Simulation summary

Q: What does r2SCAN+rVV10 give for a single Ti adatom on the Cu(100) surface?
A: The d_min(adatom–Cu) at the lowest-energy adsorption site is 2.51 Å, the adatom z coordinate at its ground-state site, with the clean surface's topmost atom at z = 0 is 1.76 Å, the Bader charge in the most favourable adsorption site is 0.95 e and the absolute Hirshfeld spin moment of the adatom at its most stable site is 1.87 μB.